Simulation summary

NaAlGe2P4 in I-4 by G0W0 with spin-orbit coupling => theoretical band gap Eg 1.67 eV
chalcopyrite MgGeSb2 by HSE => theoretical band gap Eg 1.00 eV